GaPd2La in R-3m was studied in DFT (PBEsol), where its lowest zone-center optical phonon frequency (negative if imaginary) equals 89.53 cm-1.
Co2PtNiCu4 in P3m1 was studied in DFT (PBEsol), where its lowest zone-center optical phonon frequency (negative if imaginary) equals 38.02 cm-1.
NiCoAs in Pnma was studied in DFT (PBEsol), where its lowest zone-center optical phonon frequency (negative if imaginary) equals 94.24 cm-1.
Within PET-OMAD-S (machine-learned potential), Ag2SiTe3 in P21/c is found to have a lowest zone-center optical phonon frequency (negative if imaginary) of 30.33 cm-1.
Within SevenNet-l3i5 (machine-learned potential), CrV8 in I4/mmm is found to have a lowest zone-center optical phonon frequency (negative if imaginary) of 110.3 cm-1.
Within PET-OMAD-S (machine-learned potential), ZnRh2Y3Mg3 in P-62m is found to have a lowest zone-center optical phonon frequency (negative if imaginary) of 96.39 cm-1.
Within PET-OMAD-S (machine-learned potential), Sn3ZnMg4 in P4/mmm is found to have a lowest zone-center optical phonon frequency (negative if imaginary) of 23.39 cm-1.
Bi3LiO4At2 in Amm2 was studied in PET-MAD-S 1.6+D3(BJ) (machine-learned potential), where its lowest zone-center optical phonon frequency (negative if imaginary) equals 49.58 cm-1.
BiSrCsBr6 in P312 was studied in r2SCAN meta-GGA, where its lowest zone-center optical phonon frequency (negative if imaginary) equals 13.75 cm-1.
Within PET-OMat-S (machine-learned potential), Zn4RuSc2 in P4/nmm is found to have a lowest zone-center optical phonon frequency (negative if imaginary) of 73.28 cm-1.
Within PET-OMat-S (machine-learned potential), VCrRuGa in F-43m is found to have a lowest zone-center optical phonon frequency (negative if imaginary) of 189.7 cm-1.
NiZnAl4 in I41/amd was studied in SevenNet-l3i5 (machine-learned potential), where its lowest zone-center optical phonon frequency (negative if imaginary) equals 101.0 cm-1.
MgK2GeS4 in C2 was studied in DFT (PBEsol), where its lowest zone-center optical phonon frequency (negative if imaginary) equals 67.00 cm-1.
Within PET-OMat-S (machine-learned potential), YHfSb in P4/nmm is found to have a lowest zone-center optical phonon frequency (negative if imaginary) of 82.45 cm-1.
Within PET-OMAD-S (machine-learned potential), Cu2Ag3Au2 in Cmmm is found to have a lowest zone-center optical phonon frequency (negative if imaginary) of 40.50 cm-1.
CuCa2Ge2 in C2/m was studied in PET-OMAD-S (machine-learned potential), where its lowest zone-center optical phonon frequency (negative if imaginary) equals 83.01 cm-1.